| compound | space group | case | functional | remark | result |
|---|---|---|---|---|---|
| wurtzite GaN | P63mc | B on Ga's site next to a vacancy of Ga, charge 0, spin 3/2, about C1 symmetry, nucleus: Ga with 4 N at 1.92 to 1.99 Å, 3.62 Å from the atom with the most spin | HSE06 | the isotropic part lacks core polarization | ⁶⁹Ga principal hyperfine coupling constant (smallest in magnitude) -34.2 MHz; ⁶⁹Ga principal hyperfine coupling constant (second largest in magnitude) -34.8 MHz; largest-magnitude principal value of the ⁶⁹Ga hyperfine tensor -35.3 MHz |
| gas-phase dissociative ionization e⁻ + AlCl(NHMe) → Al(NHMe) + Cl⁺ + 2 e⁻ | - | - | PBE0-D3(BJ)//ωB97X-D3(BJ) | not checked against measurements | thermodynamic threshold (T = 0 K) 16.43 eV |
| gas-phase electron-impact dissociative ionization AlCl2(OCH2CF3) + e⁻ → OCH2CF3⁺ (rearranged) + AlCl2 + 2e⁻ | - | - | PBE0-D3(BJ)//ωB97X-D3(BJ) | not checked against measurements | thermodynamic threshold (T = 0 K) 12.69 eV |
| gas-phase reaction CH3N(CH3)CH2CH2NCH2 → CH3N(CH3)CH2CH2 + CH2N | - | - | ωB97M(2)//PBE0-D3(BJ) | not checked against measurements | molar enthalpy of reaction at 298 K 309.4 kJ/mol |
| SiH3N(CH3)2/Mo(111) adsorption system | - | - | rev-vdW-DF2 | some starts fell apart, so it may be short-lived | d_min(N–Mo), adsorbate N to surface Mo 2.31 Å; d_min(Si–Mo), adsorbate Si to surface Mo 2.51 Å; d_min(H–Mo), adsorbate H to surface Mo 1.87 Å; maximum C–N bond distance in the adsorbate 1.49 Å; intramolecular N–Si bond length of the adsorbed species 1.86 Å; maximum Si–H bond distance in the adsorbate 1.79 Å |
| oxygen vacancy in amorphous In–Ga–Zn–O (In:Ga:Zn = 2:3:1) | - | model 2 (174 atoms/cell) | HSE06 + transition-state theory with r²SCAN prefactors | a learned potential made the glass; not checked against measurements; corrected for the glass's own relaxation | base-10 logarithm of the defect diffusivity in cm²/s at 100 °C, Fermi energy at the conduction band edge, with trapping at charge 0 -26.6; base-10 logarithm of the defect diffusivity in cm²/s at 200 °C, Fermi energy at the conduction band edge, with trapping at charge 0 -21.4; base-10 logarithm of the defect diffusivity in cm²/s at 300 °C, Fermi energy at the conduction band edge, with trapping at charge 0 -18.0; base-10 logarithm of the defect diffusivity in cm²/s at 400 °C, Fermi energy at the conduction band edge, with trapping at charge 0 -15.6 |
| monoclinic IGZO | P2/m | N–Sn complex (N_{O}–Sn_{Ga}), Ga and Zn ordered in rows, charge +1, spin 1/2, on the O site with 2 Ga and 2 Zn at a mean 2.03 Å, about C1 symmetry, nucleus: Zn with 4 O at 1.93 to 2.04 Å, 2.52 Å from the atom with the most spin | HSE06 | the sign means little, as η is near 1 | quadrupole coupling constant of ⁶⁷Zn 10.5 MHz; η_Q 0.95 |
| fcc iridium | - | Cr–vacancy complex (Cr_{Ir}–v_{Ir}), most stable configuration on the diffusion path | r²SCAN | a rival form or path lies close; the same calculation in PBEsol missed its lab check | Ω_rel -6.9 Å3 |
| reaction Cu(cod)* → Cu(cyclo[CCH2CH2CHCHCH2CH2CH])* + H* on Al-terminated θ-CuAl2(001) | - | cod: 1,5-cyclooctadiene | harmonic transition-state theory on RPBE//rev-vdW-DF2 | the surface itself rearranges | log10 of the backward rate constant in site⁻¹ s⁻¹ at 300 °C and unit coverages 5.4 |
| gas-phase DEA pathway of Fe(CO)3(PH3) with Fe(CO)2(PH3)⁻ as the ionic fragment and CO as the neutral fragment | - | - | ωB97M-V//ωB97X-D3(BJ) | not checked against measurements; the double hybrid and the other functionals disagree; a ground state's spin is unsure | thermodynamic threshold (T = 0 K) 0.64 eV |
| the reaction Al(C2H5)(CH3)* → Al(CH3)* + C2H5* on Al-terminated γ-TiAl(110) | - | - | harmonic transition-state theory on rev-vdW-DF2 | this method missed its lab check on barriers; no saddle, as the path falls straight to the products; a reactant or product has no intact minimum | log10 of the backward rate constant in site⁻¹ s⁻¹ at 300 °C and unit coverages 10.9 |
| Cu(100) surface carrying 11.8 adsorbed chlorine atoms per nm², with no termination before adsorption | - | 1.01 nm² surface cell | r²SCAN+rVV10 | a rebuilt layer, which a real surface needn't reach; from a provisional projection | pre-modification mean ICOHP of the Cu-Cu back bonds that survive, at surface Cu that becomes bonded to 2 added Cl -0.90 eV; mean ICOHP of the intact Cu–Cu back bonds after modification, for surface Cu bonded to 2 added Cl -0.79 eV |
| β-Si3N4 | P63/m | Mg on Si's site next to Ti on Si's site, charge -2, C1 symmetry, local vibrational mode: the 4th highest of 4, mostly of atoms other than the defect's Mg, in a phonon gap | r²SCAN | its lab check passed, but had no case like this | wave number within the harmonic approximation 787 cm⁻¹; harmonic mode frequency ω (defect Mg as ²⁶Mg instead of ²⁴Mg) 786 cm⁻¹ |
| methylated silica glass (SiCOH) with three Si atoms for every two methyl groups (simulation cell Si27C18O45H54) | - | reaction Si-O + CH3OH → Si-OCH3 + H-O of one molecule with one Si-O bond, at one 1.63 Å bond picked for a low transition state and for a low product, with the attacked Si bonded to 4 O, and the leaving O to 2 Si at an angle of 126° to the bond, at the transition state | r²SCAN+rVV10 | the glass is a bond-switching model | net atomic charge on the attacked Si (Bader) 3.26 e; net atomic charge of the leaving O from Bader analysis -1.55 e; atoms-in-molecules (AIM) net charge of the molecule's oxygen -1.32 e; q_Bader(transferred H) 0.64 e |
| F⁺ fragment ion production via e⁻ + SiHFI2 → SiHI2 + F⁺ + 2e⁻ in the gas phase | - | - | CCSD(T)//ωB97X-D3(BJ) | not checked against measurements | thermodynamic threshold (T = 0 K) 23.66 eV |
| gallium- and tungsten-doped TiO2 anatase (2 Ga and 1 W in place of titanium in 8 formula units) | - | most stable ordering identified (Cm), optimized at zero stress | r²SCAN+rVV10 | not checked against measurements | oxygen character of the valence-band-edge states 0.96; proportion of the conduction band edge derived from titanium states 0.97 |